| compound | case | functional | remark | result |
|---|---|---|---|---|
| reaction NbH2(Cp)* → NbH2* + (Cp)* on Si-terminated NbSi2(10-12) | - | r²SCAN+rVV10//rev-vdW-DF2 | the same calculation in rev-vdW-DF2 missed its lab check; the surface itself rearranges; the path may rise further; only an estimate, as no saddle converged; further bonds break past the saddle | activation barrier relative to the adsorbed reactant 3.35 eV |
| amorphous InGaZnO4 | Zn atom (bonded to 4 O; 3.71 Å from the defect) at an O vacancy holding two H (charge +2; as one H on metal and a hydroxyl; the missing O was bonded to 2 In, 1 Ga and 1 Zn; nearest metals Ga at 2.0 Å, In at 2.2 Å, Zn at 2.5 Å, In at 2.5 Å and Zn at 3.2 Å) | HSE06 on r²SCAN geometries | such values missed their lab check; a learned potential made the glass; the sign means little, as η is near 1 | nuclear quadrupole coupling constant C_Q of ⁶⁷Zn -22.6 MHz |